DFT results

GGA-PBEsol predicts that Ca/Ge co-substituted wurtzite AlN with cation-site fractions of 8.33% Ca and 8.33% Ge (stress-free, one quasi-random Al40Ca4Ge4N48 cell, single domain) (remark: the same calculation in r2SCAN+rVV10 missed its lab check) has a piezoelectric coefficient d33 of 6.9 pm/V, a piezoelectric coefficient d31 of -2.9 pm/V, a piezoelectric coefficient d15 of -4.2 pm/V and a clamped-film piezoelectric coefficient d33,f along c of 4.91 pm/V.

r²SCAN-D4//PBE0-D3(BJ) predicts that the gas-phase reaction Y(OSiMe3)3 → Y(OSiMe3)2 + OSiMe3 (remark: not checked against measurements) has a BDE at 298 K of 510.3 kJ/mol.

r²SCAN gives Si at the Σ5 (310)[001] symmetric tilt grain boundary in fcc Cu (substituting on the most compressed Cu site, one solute atom per 0.81 nm²) (remark: this method missed its lab check) an E_seg vs. substitutional solute in bulk Cu (E_seg < 0: segregation favored) of -0.35 eV.

B2GP-PLYP-D3(BJ)//ωB97X-D3(BJ) gives dissociative ionization of gas-phase SF₂Br by electron impact to give SF₂⁺ + Br + 2e⁻ (remark: not checked against measurements) a thermochemical threshold at 0 K of 10.47 eV.

PW6B95-D3(BJ)//ωB97X-D3(BJ) (ωB97X-V for some structures) predicts that the reactant complex of the gas-phase oxidative addition Ru(cymene) + SiH2Cl2 → Ru(SiH2Cl)(cymene)Cl (triplet; cymene: p-cymene) (remark: not checked against measurements) has a relative enthalpy ΔH at 298 K (isolated reactants taken as zero) of -21.5 kJ/mol.

GGA-PBEsol gives the band of the symmetric C-O stretch of O bonded to C and Hf (mixed with the C-C stretch of C bonded to C and two O; skeletal bend at C bonded to C and two O; one mode per cell) at the reacting site after the step OH* + CF3COOH → O2CCF3* + H2O on hydroxylated m-HfO₂(-111) with 2.3 terminal and 2.3 bridging OH groups per nm² (1.3 nm² cell) (remark: not checked against measurements; the product may have lower forms) an IR band intensity per simulation cell (electric field along the surface normal) of 37 km/mol.

r²SCAN+rVV10 gives a B atom (bonded to 3 Cl, and to O of the surface) of intact adsorbed BCl3 on (111)-oriented TiN with O on every N site of the next growth layer and H attached to one of every three such O atoms (coverage 1.08 per nm²) (remark: an idealized termination) a B–Cl bond length of 1.88 angstrom, a d(B–O_surf) of 1.47 angstrom and a z − z(top heavy atom of the adsorbate-free surface) of 1.7 angstrom.

optB88-vdW//rev-vdW-DF2 gives MoCp(CO)2(NO) adsorbed on Mo(110) precovered with 4.6 H per nm² (1.75 nm² cell) (remark: the same calculation in rev-vdW-DF2 missed its lab check on clean surfaces; an adsorbed state may be short-lived; it may split as it lands) a change in adsorption energy relative to the clean surface (positive = weaker binding) of 0.07 eV.